{"formula": "Ni5AgIn9", "sg": "P31m", "xc": "HSE12s", "near-Fermi-level density of states (DOS, window half-width ≈ 0.4 eV) [states/eV per atom]": 0.232}
{"formula": "Mg2ZrTaN4", "sg": "Cmmm", "xc": "r²SCAN+SOC", "near-Fermi-level density of states (DOS, window half-width ≈ 0.4 eV) [states/eV per atom]": 0.111}